Calculated properties

A neutral B interstitial in SrNiGa3 in I4mm (25-atom cell) was studied in DFT-HSE06, where its electronic DOS in a window of about ±0.4 eV centered on the Fermi energy equals 0.330 states/eV per atom.